C14 ScOs2 was studied in DFT-r2SCAN, where its ρ equals 14.26 g cm⁻³, its energy relative to competing phases equals -181 meV/atom, its energy of cohesion equals 7.18 eV per atom and its DOS at the Fermi level equals 0.88 per eV per atom.
BaAg4S3 in P-1 was studied in r²SCAN+rVV10, where its ρ equals 6.00 g cm⁻³ and its energy of cohesion equals 3.69 eV per atom.
Within r²SCAN+rVV10, LaIrAs in I41md, #109 is found to have a ρ of 10.26 g cm⁻³, an energy relative to competing phases of 66 meV/atom, an energy of cohesion of 6.12 eV per atom and a DOS at the Fermi level of 0.51 per eV per atom.
Within r²SCAN+rVV10, marcasite FeS2 is found to have a ρ of 4.97 g cm⁻³, an energy relative to competing phases of -141 meV/atom and an energy of cohesion of 4.26 eV per atom. In the lab, FeS2 (Pnnm) shows a density of 4.87 g/cm³ (orthorhombic) and a cohesive energy of 3.92 eV per atom (marcasite).
Cu3PSe2S2 in Pmn21, #31 was studied in r²SCAN+rVV10, where its ρ equals 4.99 g cm⁻³, its energy relative to competing phases equals 19 meV/atom and its energy of cohesion equals 3.71 eV per atom.
epsilon-FeSi in P213 was studied in DFT-r2SCAN, where its ρ equals 6.41 g cm⁻³, its energy relative to competing phases equals -17 meV/atom, its energy of cohesion equals 4.94 eV per atom and its DOS at the Fermi level equals 0.57 per eV per atom. In experiments on FeSi (P213), the density is 6.1 g/cm³ (cubic, 298 K).
Within DFT-r2SCAN, spinel CdGa2O4 is found to have a ρ of 6.57 g cm⁻³, an energy relative to competing phases of -12 meV/atom and an energy of cohesion of 4.45 eV per atom. Experiment gives CdGa2O4 (Fd-3m) a density of 6.62 g/cm³ (spinel, X-ray density).
Within DFT-r2SCAN, Ni2Si in Pnma is found to have a ρ of 7.56 g cm⁻³, an energy relative to competing phases of -44 meV/atom, an energy of cohesion of 5.19 eV per atom and a DOS at the Fermi level of 0.47 per eV per atom. Experimentally, it has a density of 7.4 g/cm³ (300 K).
Within r²SCAN+rVV10, Na3YCl6 in R-3, #148 is found to have a ρ of 2.33 g cm⁻³ and an energy of cohesion of 3.92 eV per atom.
GdPd2Al3 in P6/mmm, #191 was studied in DFT-r2SCAN, where its ρ equals 7.08 g cm⁻³, its energy relative to competing phases equals -37 meV/atom, its energy of cohesion equals 4.71 eV per atom and its DOS at the Fermi level equals 0.39 per eV per atom.
Within DFT-r2SCAN, SrSi4O9 in P-6c2, #188 is found to have a ρ of 3.43 g cm⁻³, an energy relative to competing phases of 32 meV/atom and an energy of cohesion of 6.37 eV per atom.
Within r²SCAN+rVV10, LiMgI3 in P-31m, #162 is found to have a ρ of 4.04 g cm⁻³, an energy relative to competing phases of 69 meV/atom and an energy of cohesion of 2.77 eV per atom.